formula & symmetry & system & theory & remark & result \\
\hline
vacancy-compensated Sr-doped Pca2₁ Hf0.5Zr0.5O2, Sr on 3.12% of cation sites and vacancies on 1.56% of O sites & - & (111) film under -3% biaxial strain, one quasirandom Zr16Hf15SrO63 supercell, lowest of the unconstrained polarization-reversal paths found, 32 f.u. reversed & LDA & not checked against measurements & polarisation switching barrier 22.7 meV per formula unit \\
the reaction AlI4* → AlI3* + I* on Al-terminated D023-ZrAl3(110) & - & - & harmonic transition-state theory on RPBE//rev-vdW-DF2 & no saddle, as the path falls straight to the products & log10(k_1/s⁻¹), forward step, T = 200 °C 8.5; log10(k_1/s⁻¹), forward step, T = 300 °C 9.2; log10(k_1/s⁻¹), forward step, T = 400 °C 9.7; lg(k_rev/s⁻¹) at 300 °C, site-normalised, unit coverages -1.0 \\
ZrN & Fm-3m & C on N's site at the coherent twin boundary through the cations on (111) & RPBE on r2SCAN geometries & not checked against measurements; the reference site may not be converged & E_seg at the site nearest the fault plane, negative for binding 0.067 eV; minimum segregation energy among sites near the fault, negative if attractive -0.035 eV \\
copper diffusion along the Σ=5 (001) twist boundary of face-centred cubic Ir & - & - & PBEsol & the same calculation in r2SCAN missed its lab check & E_m of the substitutional Cu–Ir vacancy pair along [310] 1.02 eV; E_m of the substitutional Cu–Ir vacancy pair along [-130] 1.03 eV; Cu interstitial(cy) migration barrier along [310] 1.25 eV; Cu interstitial(cy) migration barrier along [-130] 1.25 eV \\
the aqueous cleavage of the Si-N bond of Si(OH)3-NHSi(OH)3 (a cluster model of silicon nitride) by HF2⁻ with NH4⁺ & - & 3 further explicit waters, etchant at 1 mol/L, its parts already together, associative path & ωB97M-V/C-PCM//B3LYP-D4 & this method missed its lab check & Gibbs free energy of association of the separated reactants into the reactant complex at 25 °C 1.3 kJ/mol; G(TS1) − G(separated reactants) for Si–F formation at 25 °C 57.5 kJ/mol; relative Gibbs energy of intermediate 1 (adduct, 25 °C, separated reactants = 0) 22.8 kJ/mol; ΔG of TS2 vs. separated reactants (H transfer, 25 °C) 46.5 kJ/mol; Gibbs free energy of the second intermediate (adduct) relative to the separated reactants at 25 °C -7.5 kJ/mol; free energy at 25 °C of the third activated complex (cleavage of the Si-N bond) with the separated reactants taken as zero -4.2 kJ/mol \\
a-TiSi2O6 & - & one CO molecule & PBE0-D3(BJ) on r2SCAN+rVV10 geometries & not checked against measurements; a learned potential made the glass; in some cells counted from a lower form of the glass & median over 5 cells of the minimum solution energy (relative to the free gas, negative if bound) -0.34 eV \\
GaN with 16.7% cation-site In doping in the layered-hexagonal (h-BN-type) phase, layers held planar & - & on a wurtzite-phase (0001) template at +2% epitaxial strain, single quasirandom Ga40In8N48 supercell & LDA & not checked against measurements & energy relative to the wurtzite film 458.4 meV per formula unit \\
Co diffusion along the coincidence interface of Cu(111) with two sheets of graphene & - & matched at 12:13 surface cells, rotated by 16.1°, graphene strained by -1.5% and -1.5% & rev-vdW-DF2 & the same calculation in r2SCAN missed its lab check; an idealized interface & energy of the segregated solute minus that at its most stable site in bulk Cu 0.05 eV \\
Pt3Ge2 & Cmcm & - & r2SCAN & not checked against measurements; the lattice has imaginary phonons at 295 K in one or more functionals & G/A (ballistic) across (111) 0.679 ×10¹⁵ S/m²; mean ballistic G/A, averaged over all planes 0.576 ×10¹⁵ S/m² \\
Si(SiH3)(SnH3)(OH)-H + H2O2 reaction (aqueous Si-H oxidation, cluster model of SiGeSn) & - & +3 explicit H2O, 1 M etchant, 1-step oxidation & r2SCAN-D4/SMD//B3LYP-D4 & this method missed its lab check; another saddle is lower in this method; a lower path may exist & ΔG‡ at 25 °C (maximum rise in G from the reactants or any prior minimum) 96.0 kJ/mol; log₁₀(k_TST/s⁻¹) per bond (25 °C, [etchant] = 1 M) -4.0 \\
MnCl2(10-14) & - & top Mn atom (originally bonded to 5 Cl) carrying 2 acnac (the surface has 2 Cl fewer; acnac = 4-iminopent-2-en-2-olate), 1.58 nm² slab cell & r2SCAN+rVV10 & - & atomic charge of Mn from Bader analysis 1.50 e; Σq_Bader over the ligands -1.40 e; outward displacement Δz of the manganese atom 0.40 Å; shortest surface bond of the Mn atom 2.57 Å; number of remaining Mn–surface bonds 3 \\
Sn_Hf in a-Hf41Si11N48 & - & averaged over sites & RPBE on r2SCAN geometries & not checked against measurements; a learned potential made the glass; other atoms move most in some hops; some hops end in hardly any well; some hops differ from the host atom's; sites were chosen for an easy hop of the host's atom & E_a(vacancy hop) − E_a(Hf self-hop), from barrier difference minus vacancy binding -1.13 eV \\